Calculated properties

With ωB97M-V/C-PCM//B3LYP-D4, we obtain for Si-O bond breaking by HF2⁻(aq) in SiO2 modeled as a SiF3-OSiH3 cluster (3 extra explicit H2O, [etchant] = 1 M, associative alternative to the lowest pathway found) (remark: this method missed its lab check; rough, as a constrained structure stands in for a saddle) a largest free energy barrier at 25 °C measured from the reactants or any preceding minimum of 35.1 kJ/mol.

Calculations on the aqueous oxidation of the Si-H bond of Si(SiH3)(NH2)(OH)-H (a cluster model of silicon with nitrogen) by HO2⁻ (3 further explicit waters, etchant at 1 mol/L, an alternative to the lowest path found, multistep oxidation) with ωB97M-V/C-PCM//B3LYP-D4 (remark: this method missed its lab check; rough, as a constrained structure stands in for a saddle; probably too high, as this functional overestimates saddles with a long O-O bond) yield a largest free energy barrier at 25 °C measured from the reactants or any preceding minimum of 74.4 kJ/mol.